Calculated properties

- Si dangling bond (backed by three Si) near the interface of HfO2/SiO2 on Si(001) (model 2), distance from interface 1 0.8 Å, within Si, upper (001) face adjoining SiO2: DFT-HSE06 (remark: one site in one model; shallow levels aren't counted) stable charge with the Fermi level at the VBM of Si 1 e, stable charge with the Fermi level at the CBM of Si -1 e
- SiO2 on Si(001) under 1.5% biaxial compression, Si dangling bond (backed by three Si, a model of the Pb1 centre) near the interface, Si side of interface 1, d = 1.0 Å: HISS (remark: one site in one model; shallow levels aren't counted) stable charge with the Fermi level at the VBM of Si 1 e, stable charge with the Fermi level at the CBM of Si 0.00 e